Calculated properties

monoclinic Sc3GaBAl3N8 in Pm, monoclinic by mBJ => hole mass (harmonic mean over directions) 1.628 m_e
orthorhombic BiCa4SbO in Cmcm, orthorhombic by rSCAN => hole mass (harmonic mean over directions) 0.255 m_e
Be4La2YScO10 in P1 by revTPSS (remark: doubtful) => hole mass (harmonic mean over directions) 1.348 m_e
trigonal ordered Sc0.5In0.5N in P3m1, trigonal by DFT (LDA) => hole mass (harmonic mean over directions) 0.562 m_e
Al5AsSbP3 in Pm by mBJ => hole mass (harmonic mean over directions) 0.411 m_e
tetragonal BiAsF10 in P4/m, tetragonal by PBE+D3 (remark: doubtful) => hole mass (harmonic mean over directions) 7.274 m_e
monoclinic MoSeTe in C2/m, monoclinic by GLLB-SC => hole mass (harmonic mean over directions) 1.629 m_e
Sn3SiC4 in P-43m by DFT-PBEsol => hole mass (harmonic mean over directions) 0.496 m_e, shear modulus (Hill average) 101.9 GPa, Young's modulus (Hill average) 250.5 GPa, highest zone-centre vibration of the computed cell 691.4 cm⁻¹, energy of mixing from SiC and SnC in the F-43m structure 61.16 meV/atom, Poisson's ratio (Hill average) 0.229
K2FCl in Pma2 by PBE+D3(BJ) (remark: doubtful) => hole mass (harmonic mean over directions) 4.768 m_e
In3AlGa2P5As in P1 by DFT-PBE => hole mass (harmonic mean over directions) 0.158 m_e, energy of mixing from In3Ga3P5As and In3Al3P5As in the Cm structure 0.766 meV/atom
rhombohedral ZnSnS2 in R3m, rhombohedral by GLLB-SC => hole mass (harmonic mean over directions) 0.632 m_e
cubic ordered Zn0.5Cd0.5Al2O4 in F-43m, cubic by DFT-PBE => hole mass (harmonic mean over directions) 0.890 m_e, shear modulus (Hill average) 78.98 GPa, Young's modulus (Hill average) 206.8 GPa, highest zone-centre vibration of the computed cell 797.0 cm⁻¹, energy of mixing from CdAl2O4 and ZnAl2O4 in the Fd-3m structure 15.74 meV/atom, Poisson's ratio (Hill average) 0.309
monoclinic ZnLiPTe2Se2 in C2, monoclinic by DFT-r2SCAN => hole mass (harmonic mean over directions) 0.613 m_e
TiO2 in P6222 by rSCAN (remark: doubtful) => hole mass (harmonic mean over directions) 1.743 m_e; vs lab value: TiO2 (anatase, I41/amd): hole mass 0.8 m_e (298 K)
orthorhombic Pt3Cs2S2Se2 in Fmm2, orthorhombic by DFT-PBEsol => hole mass (harmonic mean over directions) 1.017 m_e
cubic ordered AlAs0.75P0.25 in P-43m, cubic by RPBE => hole mass (harmonic mean over directions) 0.257 m_e, energy of mixing from AlAs and AlP in the F-43m structure 5.982 meV/atom